## In2Cu2PtPdTi2 (P-4m2)
r2SCAN meta-GGA results
reflectance (450 nm): 42 %
reflectance (550 nm): 42 %
reflectance (633 nm): 44 %
reflectance (650 nm): 45 %

## intermetallic Ca2RuPtSn4 (Amm2)
r2SCAN meta-GGA results
reflectance (450 nm): 51 %
reflectance (550 nm): 48 %
reflectance (633 nm): 45 %
reflectance (650 nm): 45 %

## intermetallic Cu2Zn8Ga (C2/m)
r2SCAN meta-GGA results
reflectance (450 nm): 80 %
reflectance (550 nm): 79 %
reflectance (633 nm): 75 %
reflectance (650 nm): 74 %

## YAu11In (C2/m)
r2SCAN meta-GGA results
reflectance (450 nm): 49 %
reflectance (550 nm): 67 %
reflectance (633 nm): 73 %
reflectance (650 nm): 73 %

## intermetallic ScMgZrCu (P4mm)
r2SCAN meta-GGA results
reflectance (450 nm): 61 %
reflectance (550 nm): 59 %
reflectance (633 nm): 64 %
reflectance (650 nm): 65 %

## intermetallic Ca5Rh2Au (I4/mcm)
r2SCAN meta-GGA results
reflectance (450 nm): 51 %
reflectance (550 nm): 52 %
reflectance (633 nm): 54 %
reflectance (650 nm): 54 %

## intermetallic Mg3Rh3In (R-3m)
r2SCAN meta-GGA results
reflectance (450 nm): 56 %
reflectance (550 nm): 59 %
reflectance (633 nm): 59 %
reflectance (650 nm): 59 %

## intermetallic CaMgPd (P-62m)
r2SCAN meta-GGA results
reflectance (450 nm): 53 %
reflectance (550 nm): 70 %
reflectance (633 nm): 76 %
reflectance (650 nm): 77 %